Calculations on Ca₃MgHf₃ZrO₁₂ (P4₁, no. 76) with r2SCAN yield a lattice mismatch strain on Ge(001) (best symmetry-preserving match) of 0.9 %, a smallest commensurate supercell area on Ge(001) with at most 2% strain of 64 Å², an epitaxial strain on Ge(001) (best simple symmetry-preserving lattice match) of 0.9 % and a misfit strain for the best simple lattice match to Ge(001) of 0.9 %.
With r2SCAN, we obtain for Ca(BF₄)₂ (I4₁/acd, no. 142) a lattice mismatch strain on Ge(001) (best symmetry-preserving match) of 5.2 %, a smallest commensurate supercell area on Ge(001) with at most 2% strain of 145 Å², an epitaxial strain on Ge(001) (best simple symmetry-preserving lattice match) of 5.2 % and a misfit strain for the best simple lattice match to Ge(001) of 5.2 %.
Calculations on Ba(BF₄)₂ (P-4n2, no. 118) with r2SCAN yield a lattice mismatch strain on Ge(001) (best symmetry-preserving match) of 0.4 %, a smallest commensurate supercell area on Ge(001) with at most 2% strain of 64 Å², an epitaxial strain on Ge(001) (best simple symmetry-preserving lattice match) of 0.4 % and a misfit strain for the best simple lattice match to Ge(001) of 0.4 %.